- F5NaPu in P-1: r²SCAN shifted to the HSE06 gap principal refractive index at 589 nm (35° from a) 1.56, n at 589 nm along the indicatrix axis 25° from the crystallographic c axis 1.58, refractive index at 589 nm for light polarized at 45° to b 1.60
- C16H36Ag2N4O5 in C2: r²SCAN+rVV10 average electron effective mass 1.90 m_0